Calculated properties

WC gives trigonal hafnium titanium niobium nitride (HfTiNbN3) [P3m1, trigonal] a volume of 11 Å³ per atom.
DFT-PBEsol gives monoclinic hafnium zirconium titanium nitride (Hf2ZrTi3N6) [Cm, monoclinic] (biaxially strained by +1% in the (001) plane) a longest distance from Ti to its first shell of neighbours of 2.333 Å and a strain normal to the (001) plane of -0.680 %.